AgCsTe (P-6m2); PET-MAD-S 1.6 (machine-learned potential); atomic volume: 37.8 Å^3/atom
In4As3Sb (R3m), biaxial ε_∥ = -1%, (0001) plane; r2SCAN; atomic volume: 29.7 Å^3/atom
AlZnPdRh (P4mm); r2SCAN+D3(BJ)-ATM; atomic volume: 13.5 Å^3/atom
Rb2Au6SiGe (R3m); PET-OMat-S (machine-learned potential); atomic volume: 24.8 Å^3/atom
PdVGeSi (Pmn21); PBEsol; atomic volume: 14.4 Å^3/atom
Au3In2P5 (R3m); HISS; atomic volume: 22.5 Å^3/atom
AlGa2InN2Sb2 (Pm); PBEsol; atomic volume: 19.8 Å^3/atom
Al4PAsSb2 (Pmm2); PBEsol+D4+SOC; atomic volume: 24.7 Å^3/atom